Task: estimate the DFT (LDA) result for CsTlHBr in P4mm (remark: doubtful).
Answer: reciprocal of the direction-averaged inverse hole effective mass 0.816 m₀

Q: What does DFT-PBE give for KLiTa2O6 in R32?
A: The calculated minimum vertical band gap is 2.520 eV.

Q: What does MS2 give for Hf3Si3N8 in P31c?
A: The calculated minimum vertical band gap is 2.735 eV.

Q: What does Stillinger-Weber (force field) give for Cd2SSe in C2?
A: The energy relative to the ordered I212121 structure is 0.535 meV per atom.